{"compound": "zinc diphosphide (ZnP2)", "space_group": "P4_2/ncm, #138", "method": "r2SCAN+rVV10", "D_calc [g/cm^3]": 3.66, "cohesive energy of the solid [eV/atom]": 2.98, "total DOS at the Fermi energy [per eV per atom]": 0.312, "expt.": "ZnP2 (β, monoclinic, P21/c): density 3.55 g/cm³"}
{"compound": "Cd2Rh5SiB2", "space_group": "Pmc2_1, #26", "method": "DFT (r2SCAN)", "D_calc [g/cm^3]": 9.90, "energy above the lowest-energy combination of other phases [meV/atom]": 79, "cohesive energy of the solid [eV/atom]": 5.05, "total DOS at the Fermi energy [per eV per atom]": 0.37}
{"compound": "U3ZrN4", "space_group": "Cmmm", "method": "DFT (r2SCAN)", "D_calc [g/cm^3]": 12.83, "energy above the lowest-energy combination of other phases [meV/atom]": 9, "cohesive energy of the solid [eV/atom]": 6.80, "total DOS at the Fermi energy [per eV per atom]": 0.81}
{"compound": "CaYScTiO6", "space_group": "Pc", "method": "DFT (r2SCAN)", "D_calc [g/cm^3]": 4.51, "energy above the lowest-energy combination of other phases [meV/atom]": 6, "cohesive energy of the solid [eV/atom]": 6.85}
{"compound": "GaNdBaO4", "space_group": "P2_12_12_1, #19", "method": "r2SCAN+U", "D_calc [g/cm^3]": 6.66}
{"compound": "Al2BeMgSi2N6", "space_group": "P2_1, #4", "method": "DFT (r2SCAN)", "D_calc [g/cm^3]": 3.20, "energy above the lowest-energy combination of other phases [meV/atom]": 52, "cohesive energy of the solid [eV/atom]": 5.64}
{"compound": "TiAlLaSrO6", "space_group": "F-43m, #216", "method": "DFT (r2SCAN)", "D_calc [g/cm^3]": 5.82, "energy above the lowest-energy combination of other phases [meV/atom]": 12, "cohesive energy of the solid [eV/atom]": 6.62}
{"compound": "Ag3CsSe2", "space_group": "C2/m, #12", "method": "r2SCAN+rVV10", "D_calc [g/cm^3]": 6.65, "energy above the lowest-energy combination of other phases [meV/atom]": -20, "cohesive energy of the solid [eV/atom]": 3.15}
{"compound": "Zr3Si2AsSe3", "space_group": "Pmmn, #59", "method": "DFT (r2SCAN)", "D_calc [g/cm^3]": 6.22, "energy above the lowest-energy combination of other phases [meV/atom]": 23, "cohesive energy of the solid [eV/atom]": 5.30, "total DOS at the Fermi energy [per eV per atom]": 0.24}
{"compound": "AlBe2Co3", "space_group": "P-3m1, #164", "method": "DFT (r2SCAN)", "D_calc [g/cm^3]": 6.45, "energy above the lowest-energy combination of other phases [meV/atom]": 50, "cohesive energy of the solid [eV/atom]": 4.48, "total DOS at the Fermi energy [per eV per atom]": 0.52}
{"compound": "Al2YLuO6", "space_group": "Ibca, #73", "method": "DFT (r2SCAN)", "D_calc [g/cm^3]": 5.99, "energy above the lowest-energy combination of other phases [meV/atom]": 37, "cohesive energy of the solid [eV/atom]": 6.84}
{"compound": "WPt", "space_group": "R-3m", "method": "DFT (r2SCAN)", "D_calc [g/cm^3]": 20.40, "energy above the lowest-energy combination of other phases [meV/atom]": 244, "cohesive energy of the solid [eV/atom]": 6.84, "total DOS at the Fermi energy [per eV per atom]": 0.82}
{"compound": "IrYTe4", "space_group": "Pnma, #62", "method": "r2SCAN+rVV10", "D_calc [g/cm^3]": 7.59, "energy above the lowest-energy combination of other phases [meV/atom]": 118, "cohesive energy of the solid [eV/atom]": 4.39}
{"compound": "IrSiAs", "space_group": "Pmn2_1, #31", "method": "DFT (r2SCAN)", "D_calc [g/cm^3]": 10.03, "energy above the lowest-energy combination of other phases [meV/atom]": 88, "cohesive energy of the solid [eV/atom]": 5.40, "total DOS at the Fermi energy [per eV per atom]": 0.02}
{"compound": "Ga3HgPd2Rh2", "space_group": "P4/mmm, #123", "method": "DFT (r2SCAN)", "D_calc [g/cm^3]": 11.63, "energy above the lowest-energy combination of other phases [meV/atom]": 21, "cohesive energy of the solid [eV/atom]": 4.09, "total DOS at the Fermi energy [per eV per atom]": 0.35}
{"compound": "half-Heusler IrTaGe", "method": "DFT (r2SCAN)", "D_calc [g/cm^3]": 13.82, "energy above the lowest-energy combination of other phases [meV/atom]": -190, "cohesive energy of the solid [eV/atom]": 7.02}
{"compound": "BiCuTi", "space_group": "P4/nmm, #129", "method": "DFT (r2SCAN)", "D_calc [g/cm^3]": 9.20, "energy above the lowest-energy combination of other phases [meV/atom]": 272, "cohesive energy of the solid [eV/atom]": 3.51, "total DOS at the Fermi energy [per eV per atom]": 0.63}
{"compound": "AsS2", "space_group": "P2_1, #4", "method": "r2SCAN+rVV10", "D_calc [g/cm^3]": 3.39, "energy above the lowest-energy combination of other phases [meV/atom]": 18, "cohesive energy of the solid [eV/atom]": 3.20}
{"compound": "GaGe2Sb", "space_group": "I-42d", "method": "r2SCAN+rVV10", "D_calc [g/cm^3]": 5.44, "energy above the lowest-energy combination of other phases [meV/atom]": 111, "cohesive energy of the solid [eV/atom]": 3.48}
{"compound": "PtCa8Ge15O40", "space_group": "P2, #3", "method": "r2SCANh", "D_calc [g/cm^3]": 5.37}
{"compound": "K16CoMo7O32", "space_group": "Pm, #6", "method": "r2SCAN+U", "D_calc [g/cm^3]": 3.05}
{"compound": "BiV2", "space_group": "I4/mmm, #139", "method": "DFT (r2SCAN)", "D_calc [g/cm^3]": 8.33, "cohesive energy of the solid [eV/atom]": 3.85, "total DOS at the Fermi energy [per eV per atom]": 0.481}
{"compound": "Ir20Y23", "space_group": "P-3m1, #164", "method": "DFT (r2SCAN)", "D_calc [g/cm^3]": 10.78, "total DOS at the Fermi energy [per eV per atom]": 0.24}
{"compound": "SnIr2TaZrSb", "space_group": "P-4m2, #115", "method": "DFT (PBEsol)", "D_calc [g/cm^3]": 12.33, "energy above the lowest-energy combination of other phases [meV/atom]": 13}